First-principles data

r²SCAN with HSE06 band edges gives a silicon vacancy ($\mathrm{V_{Si}}$) in orthorhombic LaP$_6$Si$_2$ (Cmc2$_1$, No. 36) (8b (0.17, 0.18, 0.19)) a N$_{unpaired}$ (q = +1) of 1, a N$_{unpaired}$ (q = 0) of 0.00 and a N$_{unpaired}$ (q = -2) of 0.00. CCSD(T) embedded in RPA+ gives diffusion of interstitial nitrogen in IGZO (ordered crystalline, q=+3) (remark: this method missed its lab check) a barrier height for migration in the [0 1 0] direction of 0.99 eV. DFT-HSE06 predicts that a random alloy of Ca2Ga1.286Al0.714O5 (Ima2) has a calculated band gap including spin-orbit coupling of 4.51 eV and a calculated E$_g$ bowing factor of -0.14 eV. r²SCAN+rVV10 gives the (001) face of monoclinic CCPS (P2$_1$/c, No. 14) (top layer 6 S, then Cu) a sphere-integrated magnetic moment of the topmost chromium atoms of 2.77 Bohr magnetons. r²SCAN with HSE06 band edges gives a niobium dopant on a hafnium site ($\mathrm{Nb_{Hf}}$) in monoclinic Cu$_2$HfSTe$_2$ (C2/m, No. 12) an E(+1/0) - E$_{VBM}$ of 0.04 eV and an E$_{CBM}$ - E(+1/0) of 0.36 eV. r²SCAN+rVV10 gives Mg(BF4)2 (C2/m) a calculated monolayer band gap of 9.40 eV and a calculated E$_g$,dir (monolayer) of 9.44 eV. DFT-HSE06 predicts that the (011) face of orthorhombic O$_{11}$Zr$_6$ (Pmm2, No. 25) (top layer O, then O, 2 Zr, O, O, O, O, 2 Zr, O, O, O and O, from the bulk band edges) has an EA of 2.0 eV. r²SCAN+rVV10 gives the (011) surface of C8H4ClN2OTl (P21/c) (ending in N (out of ON) over half a plane of C, TlCl, O, O (out of ON) and C) an unoccupied surface-state position below the conduction band edge of 0.20 eV and a directionally averaged tensile surface stress of 0.0 N/m. r²SCAN with HSE06 band edges predicts that interstitial gold ($\mathrm{Au_{i}}$) in triclinic Au$_3$O$_6$Sc (P$\bar{1}$, No. 2) (remark: further charges may be stable) has a N$_{unpaired}$ (q = +3) of 0.00, a N$_{unpaired}$ (q = +2) of 1, a N$_{unpaired}$ (q = +1) of 0.00, a N$_{unpaired}$ (q = 0) of 1 and a N$_{unpaired}$ (q = -1) of 2. r²SCAN+rVV10 with HSE06 band edges gives a chromium dopant on a magnesium site ($\mathrm{Cr_{Mg}}$) in tetragonal ordered Mg$_{0.5}$Hg$_{0.25}$Cd$_{0.25}$Se (I$\bar{4}$2m, No. 121) (at the allowed chemical potentials that minimize its formation energy) an E$_{form}$ (E$_F$ at midgap) of 1.22 eV. DFT-r2SCAN gives the (10$\bar{1}$1) face of hexagonal AsCuEu (P6$_3$/mmc, No. 194) (top layer Eu, then Cu and, on the other side, top layer Cu, then As) a mean surface excess energy per unit area of 1.06 J m⁻² and a mean tensile surface stress τ (in-plane average) of 0.1 N/m. DFT-r2SCAN gives the (001) face of tetragonal Ba$_2$IrO$_4$ (I4/mmm, No. 139) (top layer O, then Ba) a work function Φ of 1.9 eV. DFT-HSE06 predicts that the (101) face of orthorhombic iodyl fluoride (P2$_1$2$_1$2$_1$, No. 19) (top layer F, then O, from the bulk band edges) has an EA of 4.1 eV. r²SCAN with HSE06 band edges predicts that interstitial oxygen ($\mathrm{O_{i}}$) in Aurivillius-phase Bi$_2$O$_9$W$_2$ (Pbcn, No. 60) (remark: further charges may be stable) has a luminescence band width at 300 K for capture of a hole by the defect with charge -2 of 0.64 eV. r²SCAN+U predicts that the (12$\bar{1}$) face of monoclinic Ca$_2$MnO$_6$Ta (P2$_1$/m, No. 11) (top layer half a plane of O, then half a plane of O and 2 O) has a sphere-integrated magnetic moment of the topmost manganese atoms of 3.13 Bohr magnetons. DFT-r2SCAN predicts that the (11$\bar{1}$) face of triclinic As$_2$CuO$_8$Zn$_2$ (P$\bar{1}$, No. 2) (top layer O, then O and ZnO) has a sphere-integrated magnetic moment of the topmost copper atoms of 0.66 Bohr magnetons. DD-RSH-CAM predicts that a magnesium vacancy ($\mathrm{V_{Mg}}$) in tetragonal ordered Mg$_{0.25}$Hg$_{0.5}$Cd$_{0.25}$Te (I$\bar{4}$2m, No. 121) has an E(+3/+2) - E$_{VBM}$ of 0.03 eV, an E$_{CBM}$ - E(+3/+2) of 1.39 eV, an E(+2/0) - E$_{VBM}$ of 0.37 eV, an E$_{CBM}$ - E(+2/0) of 1.06 eV, an E(0/−2) - E$_{VBM}$ of 0.64 eV and an E$_{CBM}$ - E(0/−2) of 0.78 eV. DFT-r2SCAN gives the (100) surface of ScAu (Pm-3m) (ending in half a plane of Au over Sc) a perpendicular relaxation of the outermost gold atoms away from the slab's central plane of -0.21 Å. r²SCAN with HSE06 band edges gives a gallium dopant on a germanium site ($\mathrm{Ga_{Ge}}$) in monoclinic Al$_2$GeO$_6$Sr (C2/c, No. 15) (remark: further charges may be stable) an E(0/−1) - E$_{VBM}$ of 2.04 eV and an E$_{CBM}$ - E(0/−1) of 3.57 eV. r²SCAN with HSE06 band edges predicts that Li on Zn's site in Zn3GaAlSe6 (R3) (remark: further charges may be stable) has an E(0/−1) - E$_{VBM}$ of 0.83 eV and an E$_{CBM}$ - E(0/−1) of 1.75 eV. r²SCAN+rVV10 with HSE06 band edges predicts that F on Te's site in hexagonal GaTe (P63/mmc) has an E(+1/0) - E$_{VBM}$ of 0.09 eV, an E$_{CBM}$ - E(+1/0) of 0.81 eV, an E(0/−1) - E$_{VBM}$ of 0.17 eV and an E$_{CBM}$ - E(0/−1) of 0.72 eV. r²SCAN with HSE06 band edges gives cubic dysprosium oxide a p-type pinning energy E$_{pin}$(p) − E$_{VBM}$ of 0.58 eV and an E$_C$ − E$_F$ at the n-type dopability limit of -0.07 eV. DFT-r2SCAN predicts that the (012) face of orthorhombic barium tetratitanate (Pmmn, No. 59) (top layer O, then Ba (out of BaTi$_2$O), TiO$_3$, Ti, O, O, O, O, Ti$_2$O (out of BaTi$_2$O) and O, from the bulk band edges) has an ionization potential (IP) of 6.6 eV. DFT-r2SCAN gives the (100) face of cubic InOPr$_3$ (Pm$\bar{3}$m, No. 221) (top layer PrIn, then Pr$_2$O) a work function Φ of 2.8 eV.